Calculated properties

## K5Te3 (P-1), As substituting for Te (10-fold site), 1 in 12
r2SCAN meta-GGA results
remark: doubtful: it includes the strain energy of another functional's geometry
substitution energy: 2.49 eV

## Mg₂HgSeTe₂ (I-4m2), Au-on-Hg substitution (Au_Hg), 1 of 5 replaced
GGA-PBEsol results
substitution energy: 0.97 eV

## CaPd₅ (P6/mmm), Au-on-Pd substitution (Au_Pd) (8-fold site), 1 of 30 replaced
r2SCAN meta-GGA results
substitution energy: -0.26 eV

## mitrofanovite Pt₃Te₄ (R-3m), Cl-on-Te substitution (Cl_Te) (site 2 of 2), 1 of 16 replaced
MACE-MPA-0 (machine-learned potential) results
remark: doubtful: it includes the strain energy of another functional's geometry
substitution energy: 0.33 eV

## A15 Zr3Sn (Pm-3n), Y substituting for Zr, 1 in 24
GGA-PBEsol results
substitution energy: 0.27 eV

## beta-Si₃N₄, S-on-N substitution (S_N) (site 1 of 2), 1 of 24 replaced
BLYP+D3(BJ) results
remark: doubtful: it includes the strain energy of another functional's geometry
substitution energy: 5.85 eV

## ScIn3O6 (R3), Ti substituting for Sc, 1 in 4
DFT-LDA results
remark: doubtful: it includes the strain energy of another functional's geometry
substitution energy: 1.73 eV

## PtSeTe (P-3m1), Fe substituting for Pt (next to 6 Te), 1 in 8
PET-OMat-S (machine-learned potential) results
substitution energy: 0.83 eV

## Cu₂InAlO₄ (P-3m1), Zn-on-Al substitution (Zn_Al), 1 of 4 replaced
PET-OMat-S (machine-learned potential) results
substitution energy: 3.63 eV

## In3GaP4 (Amm2), Pb substituting for Ga, under -0.75% of biaxial strain in the (001) plane, 1 in 4
GGA-PBEsol results
substitution energy: 1.59 eV

## CSi5 (P-6m2), As substituting for Si (site 5 of 5), 1 in 30
r2SCAN meta-GGA results
substitution energy: 0.24 eV

## rock-salt ZrN (Fm-3m), C substituting for N, 1 in 16
r2SCAN meta-GGA results
remark: doubtful
substitution energy: 1.34 eV